Calculated properties

According to r2SCAN, an In atom (bonded to 4 O; 2.56 Å from the defect) at interstitial H (charge -1; as a hydroxyl; nearest metals Zn at 2.3 Å, In at 2.6 Å, In at 2.7 Å, In at 2.8 Å and Ga at 2.9 Å) in a-InGaZnO4 (low density, 4.75 g/cc) (remark: not checked against measurements; a learned potential made the glass; metals trap two of the electrons, and in HSE06 such forms are almost never as stable as charge +1; includes a lasting rearrangement of the glass; without the cell's charged background, about 0.2 eV higher per unit of positive charge; with the core hole its sign may differ) has an initial-state In 1s core-level binding energy shift relative to the In average in the defect-free film of 0.21 eV and an initial-state In 1s core-level binding energy shift relative to the same atom in the defect-free structure of -0.02 eV.

At the PW6B95-D3(BJ)//ωB97X-D3(BJ) level, the reaction SiHCl3(g) + Si2H6(g) → SiH3SiCl3(g) + SiH4(g) (remark: not checked against measurements) shows an enthalpic barrier at 298 K from infinitely separated reactants along the singlet reaction path of 237.3 kJ mol⁻¹.

At the ωB97M-V//ωB97X-D3(BJ) level, gaseous WH2 (name: tungsten dihydride) shows a W 5d contribution to the orbital occupied by the extra electron at the optimized anion geometry of 100 % and a r_rms of the extra electron's orbital in the relaxed anion of 1.3 Å.

According to ωB97X-D3(BJ), the transition state of the gas-phase reaction Si(CH3)3(OCH3) + Si(OCH3)(OSiH3)3 → Si(CH3)3(OSi(OSiH3)3) + CH3OCH3 (singlet path; second reactant: a molecular model of a methoxy group; surface modeled: silica) has a breaking Si–O bond length of 1.76 Å, a MBO(Si–O) for the breaking bond of 0.72, a breaking C–O bond length of 2.00 Å, a MBO(C–O) for the breaking bond of 0.33, a r_Si–O (forming bond) of 2.03 Å and a Mayer bond order of the developing silicon–oxygen bond of 0.41.

According to r2SCAN, cubic aluminum (Al) (space group Fm-3m, No. 225) (sheared along [001] on (110), cell otherwise free to relax) (remark: past the first instability in r2SCAN) has a smallest aluminum–aluminum separation at maximum stress between atoms that were neighbours at zero strain of 2.63 Å and a max. Al-Al interatomic distance at max. stress (zero-strain neighbor list) of 3.27 Å.

According to r2SCAN with HSE06 band edges, Ir on Ga's site in β-Ga2O3 (space group C2/m) (on the 4i site with 6 O neighbours at a mean 2.00 Å, in the growth that favours it most, with chemical potentials relative to the elements of 0 eV for Ir and -3.08 eV for Ga) (remark: not checked against measurements) has a formation energy in the +2 charge state with the Fermi level at the valence band maximum of -2.92 eV, a formation energy in the +1 charge state with the Fermi level at the valence band maximum of -1.66 eV, a formation energy in the 0 charge state with the Fermi level at the valence band maximum of 0.78 eV and a midgap formation energy of 0.44 eV.

At the r2SCAN+rVV10 level, polar orthorhombic (Pca21) HfO2 with Sc on 6.25% of the cation sites and compensating vacancies on 1.56% of the O sites ((001) film with εxx = εyy = -3% in the film plane, one Hf30Sc2O63 SQS supercell, all polar units switched together via the tetragonal phase) (remark: this method missed its lab check; real films switch at far lower fields) shows a forward intrinsic coercive field (maximum-slope estimate from the switching path) of 16.4 MV/cm and a theoretical intrinsic coercivity from the steepest slope of the polarization-reversal path, backward of 15.8 MV/cm.

At the ωB97M-V//ωB97X-D3(BJ) level, the gas-phase reaction SbI2⁻ → SbI + I⁻ (remark: not checked against measurements; a ground state's spin is unsure) shows an E_diss at 0 K of 1.14 eV.